Computed values

At the r2SCAN+SOC level, a (010) slab of monoclinic AgPdSr2 (P2_1/m) (slab thickness = 6.9 Å) shows a density of states N(E) averaged over approximately E_F ± 0.2 eV of 0.636 states/eV per atom.

At the HSEsol level, tetragonal Cd2PtPd3 (P4/mmm) shows a cell volume per atom of 15.7 Å^3/atom.